Ga2SiS (I-42d, tetragonal) by HISS => calculated max. energy gap near E_F 2.320 eV, calculated gap between the highest occupied and lowest unoccupied levels 2.320 eV
Ga2Al5As7 (R3m, rhombohedral), neutral vacancy on the Al sublattice (site 4 of 5), supercell size: 42 atoms by AM05 => calculated max. energy gap near E_F 0.698 eV, calculated gap between the highest occupied and lowest unoccupied levels 0.000 eV
BaSrAl4O8 (P-31m, trigonal), neutral vacancy on the Al sublattice, supercell size: 42 atoms by DD-r2SCANH (remark: doubtful) => calculated max. energy gap near E_F 2.976 eV
MgV4O10 (P-1, triclinic), neutral vacancy on the vanadium sublattice (6-fold site), supercell size: 30 atoms by B3LYP => calculated max. energy gap near E_F 3.439 eV, calculated gap between the highest occupied and lowest unoccupied levels 3.439 eV, cell spin magnetic moment 1 μ_B, max. atomic spin moment m_s 0.496 μ_B